Pb₃GeSe₄ [I4/mmm] by DFT (PBEsol) → formation energy -0.42 eV/atom